crystal, symmetry, system, theory, remark, result, experiment
TaNb3P4, Cc, Cc order with 50% unlike pairs, PET-OMAD-S+D3(BJ) (machine-learned potential), -, energy of formation -1.14 eV per atom, -
CuIr, #65, -, LDA, doubtful: it includes the strain energy of another functional's geometry, energy of formation 0.25 eV per atom, -
rhombohedral SbI3, R-3, +3% biaxial strain in the (0001) plane, PBE+D3(BJ), without LO-TO splitting, top optical phonon 158 cm⁻¹, "unstrained SbI3 (R-3): highest zone-centre phonon = 177 cm⁻¹ (powder, Au mode, dispersed in Nujol, infrared absorption)"
Sr2AlNbO6, P4/mmm, -3% biaxial strain in the (100) plane, PW91, doubtful, mean electron mass 0.41 electron masses, -
Sn4S4Te3Se, -, "sheet, +4% biaxial strain in its plane", PBEsol, -, mean distance to the nearest neighbour 2.728 Å; height between the outermost atoms 3.178 Å; shortest distance from Se to its first shell of neighbours 2.722 Å; longest distance from Se to its first shell of neighbours 2.722 Å, -
ordered Hf₀.₅Ti₀.₅N, #5, -, PET-MAD-S 1.6 (machine-learned potential), -, bulk modulus 233 GPa, -
Al₃Cu₂Ir, #65, -, PBE, -, density of states within about 0.2 eV of the Fermi level 0.248 states/eV per atom, -
ordered Sc₀.₂₅In₀.₂₅Al₀.₅N, #10, "biaxial ε∥ = +1%, (001) plane", PBE, -, lattice constant a 5.346 Å; lattice constant b 3.115 Å; lattice constant c 5.358 Å; density 5.322 g/cm³; mean distance to the nearest neighbour 2.137 Å; shortest distance from Al to its first shell of neighbours 2.093 Å, -
Mo6TlS8, R-3, -, r²SCAN, -, calculated band gap 0.00 eV, "band gap = 0 eV (Mo6PbS8 type, a metal, no gap)"
NbTiCrN₃, #164, +3.6% strain applied along the [0001] axis, PBEsol, -, volume 9.5 Å³ per atom, -
ordered CdSe₀.₂₅Te₀.₇₅, #156, -, PET-OMAD-S (machine-learned potential), -, energy of formation -0.41 eV per atom, -
K₂SeBr₆ (potassium hexabromoselenate), #225, -, PBEsol, -, lattice constant a 10.35 Å; density 3.811 g/cm³; mean distance to the nearest neighbour 2.807 Å, a = 10.38 Å (K2PtCl6 type (J1_1))